Simulation summary

rev-vdW-DF2//r²SCAN+rVV10 gives initially clean anatase TiO₂(101) after adsorption of 2.6 HBr/nm² (A = 1.16 nm² per surface cell) a shift of the vacuum level from the unmodified surface (against the potential deep in the slab) of 0.53 eV.
r2SCAN meta-GGA gives Sn replacing Ga, plus added H, near the interface of an amorphous SiO₂ layer on amorphous InGaZnO₄ (d_int = 6.3 Å (in a-InGaZnO₄, from interface #1)) (remark: one site in one model; an unsure charge correction; not checked against measurements) a binding energy (positive if bound) relative to a free H atom (Fermi level at the VBM of amorphous InGaZnO4) of 4.55 eV, a binding energy (positive if bound) relative to a free H atom (Fermi level at mid-gap of amorphous InGaZnO4) of 3.80 eV and a binding energy (positive if bound) relative to a free H atom (Fermi level at the CBM of amorphous InGaZnO4) of 3.04 eV.
r2SCAN meta-GGA gives rs-AlN with 8.33 cation% Dy (cell and ions relaxed to zero stress, single Al₄₄Dy₄N₄₈ SQS cell) (remark: the same calculation in HSE06 missed its lab check; 4f levels left out) a calculated band gap (counting any defect levels) of 3.32 eV.
DD-r²SCAN + one-dimensional multiphonon theory with HSE06 coupling predicts that the Cᵢ defect in monoclinic hafnium oxide [P2₁/c] (net spin moment: 0 μB for charge 0, 1 μB for charge -1, metastable defect configuration for charge -1) (remark: a lower electronic state was found; one charge is never the lowest (negative U); such values missed their lab check badly, and real capture can be far faster) has a direct multiphonon capture cross-section at 300 K (electron capture at charge 0) of 7e-16 cm².
scalar-relativistic MP2 predicts that the Cl + Ag system (two neutral atoms in free space) (most stable electronic state found, E = 0 for the dissociated atoms) (remark: not checked against measurements) has an interaction energy (0.3 Å apart) of 5661.5 eV, an interaction energy (0.35 Å apart) of 3906.8 eV, an interaction energy (0.4 Å apart) of 2724.2 eV, an interaction energy (0.45 Å apart) of 1957.9 eV, an interaction energy (0.5 Å apart) of 1446.2 eV and an interaction energy (0.6 Å apart) of 840.9 eV.
HSE06 on r²SCAN geometries gives a Ga atom (bonded to 4 O at 1.84 to 1.88 Å) in amorphous InGaZnO₄ quenched at 3 K/ps (melt-quench model no. 3, without defects) (remark: such values missed their lab check; a learned potential made the glass) a quadrupole coupling C_Q of ⁷¹Ga of 7.6 MHz.
r2SCAN meta-GGA predicts that Auᵢ migration in tungsten disilicide [I4/mmm] has a Bader charge of Au (in the lowest state) of -2.64 e, a magnetic moment of Au (in the lowest state) of 0.0 μB, a relaxation volume (in the lowest state) of 28.9 Å³, a shortest Au-Si distance (in the lowest state) of 2.23 Å and a shortest Au-W distance (in the lowest state) of 2.67 Å.
r²SCAN + SOC + a Boltzmann size-effect model gives YAu2Si2 [I4/mmm] (averaged over orientations, single crystal with fully diffuse surfaces) (remark: not checked against measurements; its bulk resistivity comes from a calculation that missed its lab check) a thin-film resistivity at 295 K (5 nm thick) of 37.6 μΩ cm, a thin-film resistivity at 295 K (10 nm thick) of 29.1 μΩ cm, a thin-film resistivity at 295 K (20 nm thick) of 24.7 μΩ cm and a thin-film resistivity at 295 K (50 nm thick) of 22.1 μΩ cm.
DD-PBE0 gives substitutional N at the O site in a-InGaZnO with In:Ga:Zn = 2:1:2 (EF = E_CBM, μ referenced to ½N₂ and ½O₂) (remark: a learned potential made the glass; not checked against measurements, and a related check on crystals missed; a single hole may be bound too weakly) a standard deviation over sites of the formation energy (charge 0) of 0.15 eV.
transition-state theory on rev-vdW-DF2//r²SCAN+rVV10 (no better than guessing on published processes) predicts that the initial uptake of bis(ethylbenzene)molybdenum after the inhibitor aniline (100 Pa; a layer with a one-molecule gap in each cell wherever it stays) on clean Mo(110) vs. a-Si₃N₄ bearing 4.3 NH₂/nm² and 4.3 NH/nm² (precursor pressure at the surface 10 Pa) (remark: this method missed its lab check on sticking probabilities; first steps on ideal surfaces, not a film's selectivity; one patch of a glass that a learned potential made; the slab has a lower form; this approach missed its lab check on selectivity; uptake on Mo(110) may be too high; uptake on Si3N4 is rough) has a log10 of the uptake rate on Mo(110) over that on Si3N4 (150 °C) of 19.3, a log10 of the uptake rate on Mo(110) over that on Si3N4 (250 °C) of 16.9 and a log10 of the uptake rate on Mo(110) over that on Si3N4 (350 °C) of 15.3.
DD-PBE0 on HSE06 geometries predicts that the B_C defect in 3C-silicon carbide (3C polytype, charge 0, spin 1/2, about C1 symmetry, nucleus: Si with 3 C at 1.88 to 1.91 Å and 1 B at 1.93 Å, 1.93 Å from the atom with the most spin) has a net spin on the atom (in its Voronoi cell) of 0.016 electrons.
ωB97M-V//ωB97X-D3(BJ) predicts that gaseous SiMe(NC4H8) (name: methyl(pyrrolidino)silicon) has a change in the cation's energy on relaxing from the neutral's geometry of -0.42 eV.